First-principles data

Hf2SrN3 [Immm, orthorhombic]
functional: rev-vdW-DF2
density of states within about 0.4 eV of the Fermi energy: 0.253 states/eV per atom